{"formula": "Ta3C2", "sg": "R-3c", "case": "(0001) facet, slab thickness = 9.9 Å", "xc": "r2SCAN", "density of electronic states g(E) within roughly 0.2 eV on either side of the Fermi level [states/eV per atom]": 0.602}
{"formula": "Ti4CO5", "sg": "C2/m", "case": "(100) facet, slab thickness = 12.2 Å", "xc": "OFR2", "density of electronic states g(E) within roughly 0.2 eV on either side of the Fermi level [states/eV per atom]": 0.338}
{"formula": "Mg2Ti4CN", "sg": "P-3m1", "xc": "r2SCAN", "density of electronic states g(E) within roughly 0.2 eV on either side of the Fermi level [states/eV per atom]": 0.610}
{"formula": "alpha′-Ag3In", "sg": "Pm-3m", "case": "(311) surface, 6.2 Å film", "xc": "PBEsol", "remark": "doubtful", "density of electronic states g(E) within roughly 0.2 eV on either side of the Fermi level [states/eV per atom]": 0.389}
{"formula": "W2RuIr4Cu", "sg": "P3m1", "xc": "HSE06", "density of electronic states g(E) within roughly 0.2 eV on either side of the Fermi level [states/eV per atom]": 0.552}
{"formula": "SrNiAl2", "sg": "R3m", "case": "(11-20) facet, slab thickness = 6.3 Å", "xc": "vdW-DF3-opt1", "density of electronic states g(E) within roughly 0.2 eV on either side of the Fermi level [states/eV per atom]": 0.803}
{"formula": "ordered GaP0.5Sb0.5", "sg": "C2/m", "case": "(010) facet, slab thickness = 5.5 Å", "xc": "HSE06", "remark": "doubtful", "density of electronic states g(E) within roughly 0.2 eV on either side of the Fermi level [states/eV per atom]": 0.451}
{"formula": "Hf2TaSi2", "case": "(100) film, about 14 Å thick (on the ordered crystal's own axes), with Zr for the outermost Hf", "xc": "PBEsol", "density of electronic states g(E) within roughly 0.2 eV on either side of the Fermi level [states/eV per atom]": 0.737}